Calculated properties

Within LAK on r2SCAN geometries, an O atom (bonded to 1 In, 1 Ga and 1 Zn; 3.10 Å from the defect) at an O vacancy (charge 0; the missing O was bonded to 1 In and 2 Ga; nearest metals Ga at 1.9 Å, In at 2.2 Å, Ga at 3.0 Å, In at 3.0 Å and Zn at 3.5 Å) in a-InGaZnO4 (remark: such values missed their lab check; a learned potential made the glass; includes a lasting rearrangement of the glass) is found to have a quadrupole coupling C_Q of ¹⁷O of 4.94 MHz.
An O atom (bonded to 2 Ga and 1 Zn at 1.85 to 2.01 Å) in In-Ga-Zn oxide (amorphous, 1:3:2 metal atomic ratio) (melt-quench model no. 5, without defects) was studied in LAK on r2SCAN geometries (remark: such values missed their lab check; a learned potential made the glass), where its quadrupole coupling C_Q of ¹⁷O equals 3.77 MHz.